formula	space group	system	functional	remark	result	experimental value
monoclinic Sc₃YB₂N₆	Cm	-1% (100) biaxial strain	PBEsol	-	orientationally averaged effective hole mass (harmonic average) 1.488 m0; strain energy 1.858 meV per atom; mean in-plane normal stress in the tension-positive convention -1.936 GPa	-
ScInAl2O6	R3	-2% biaxial strain in the (10-10) plane	PBEsol	doubtful	orientationally averaged effective hole mass (harmonic average) 1.032 m0	-
rhombohedral In₂GaAlS₆	R3	-	PBE+D3	-	orientationally averaged effective hole mass (harmonic average) 0.695 m0	-
thortveitite-type Mg2As2O7	C2/m	-	LAK	doubtful	orientationally averaged effective hole mass (harmonic average) 2.656 m0	-
orthorhombic Pb₃HfZr₂O₉	Cmmm	-	PBE	doubtful	orientationally averaged effective hole mass (harmonic average) 1.909 m0	-
trigonal Cd₃SnSe₃Te	P3m1	-	PBEsol	-	orientationally averaged effective hole mass (harmonic average) 0.419 m0	-
trigonal ScGe₂SbTe₅	P3m1	(0001) in-plane biaxial strain of +1.5%, no out-of-plane cell relaxation	r2SCAN	-	orientationally averaged effective hole mass (harmonic average) 0.118 m0	-
orthorhombic NaTlZn₂F₆	Pmm2	external pressure of 2.5 GPa	WC	doubtful	orientationally averaged effective hole mass (harmonic average) 1.447 m0	-
tetragonal Al₂S₂Te	I4₁md	-	TPSS	-	orientationally averaged effective hole mass (harmonic average) 1.776 m0	-
hexagonal LiCaP	P6̄2m	-	LDA	-	orientationally averaged effective hole mass (harmonic average) 0.308 m0	-
rhombohedral ordered Ga₀.₅Al₁.₅S₃	R3̄	-	vdW-DF-cx	-	orientationally averaged effective hole mass (harmonic average) 0.702 m0	-
rhombohedral Ga₆AlP₂As₅	R3m	uniaxially strained by -1% along [0001]	LDA	-	orientationally averaged effective hole mass (harmonic average) 0.131 m0	-
CsLiH2O2	Pm	-	PBEsol	-	orientationally averaged effective hole mass (harmonic average) 1.447 m0	-
monoclinic ordered Ge₀.₅Si₂.₅N₄	Pm	-1% (001) biaxial strain	PBEsol	-	orientationally averaged effective hole mass (harmonic average) 1.103 m0; mean in-plane normal stress in the tension-positive convention -4.503 GPa	-
hafnium disulphide (HfS₂)	-	2D slab	r2SCAN	-	orientationally averaged effective hole mass (harmonic average) 0.270 m0	-
orthorhombic In₂Sc₄BN₇	Imm2	-	SCAN	doubtful	orientationally averaged effective hole mass (harmonic average) 1.161 m0	-
LuSi2TaO8	I-4m2	-	PBE	-	orientationally averaged effective hole mass (harmonic average) 3.687 m0	-
Cs2Se5	P212121	-	PBE	-	orientationally averaged effective hole mass (harmonic average) 2.070 m0	-
cubic SbRb₃	-	-	SCAN	-	orientationally averaged effective hole mass (harmonic average) 0.954 m0	-
tetragonal magnesium metatitanate (MgTiO₃)	P4mm	external pressure of 5 GPa	SCAN	-	orientationally averaged effective hole mass (harmonic average) 1.642 m0	-
monoclinic ScAl₃B₂N₆	Cm	-	PBEsol	doubtful	orientationally averaged effective hole mass (harmonic average) 1.068 m0	-
anti-CdCl2-type caesium oxide	-	-1.5% (0001) biaxial strain	r2SCAN	-	orientationally averaged effective hole mass (harmonic average) 2.376 m0	-
21R-silicon carbide	-	-2% (0001) biaxial strain	GFN1-xTB (tight binding)	-	orientationally averaged effective hole mass (harmonic average) 1.023 m0; strain energy 14.38 meV per atom; mean in-plane normal stress in the tension-positive convention -10.52 GPa	unstrained SiC (4H, P63mc): hole mass 1 m_e (300 K)
tetragonal K₂TaSbO₆	P4/mmm	uniaxially strained by +3% along [110]	rSCAN	doubtful	orientationally averaged effective hole mass (harmonic average) 1.228 m0	-